Computed values

1. Ag2Te2S (C2/m): GGA-PBEsol (remark: without LO-TO splitting) highest zone-center phonon 283 cm⁻¹
2. Ir2Sc3Zn (P4/mmm): PET-OMAD-S (machine-learned potential) (remark: without LO-TO splitting) highest zone-center phonon 297 cm⁻¹
3. Cs2I6Th (P-3m1): GGA-PBEsol (remark: without LO-TO splitting) highest zone-center phonon 150 cm⁻¹
4. ZrRuRhGa (F-43m): GGA-PBEsol (remark: without LO-TO splitting) highest zone-center phonon 215 cm⁻¹
5. Au2SbSn (R3m): MACE-MPA-0 (machine-learned potential) (remark: without LO-TO splitting) highest zone-center phonon 103 cm⁻¹
6. Sc5Co4Cu (P4/mmm): SevenNet-l3i5 (machine-learned potential) (remark: without LO-TO splitting) highest zone-center phonon 291 cm⁻¹
7. Ca2Pd3Sb (P6_3/mmc): GGA-PBEsol (remark: without LO-TO splitting) highest zone-center phonon 223 cm⁻¹
8. MgZn4Se4Te (Imm2): GGA-PBEsol (remark: without LO-TO splitting) highest zone-center phonon 321 cm⁻¹
9. Ti6MoCo5 (Cmmm): GGA-PBEsol (remark: without LO-TO splitting) highest zone-center phonon 344 cm⁻¹
10. HfS3SeTa (Pm): rVV10 (remark: without LO-TO splitting) highest zone-center phonon 333 cm⁻¹
11. ordered Cd0.25Hg0.75S0.5Te0.5 (R3m): MACE-MPA-0+D3(BJ) (machine-learned potential) (remark: without LO-TO splitting) highest zone-center phonon 254 cm⁻¹
12. Hf2CSe (P63/mmc): GGA-PBEsol (remark: without LO-TO splitting) highest zone-center phonon 594 cm⁻¹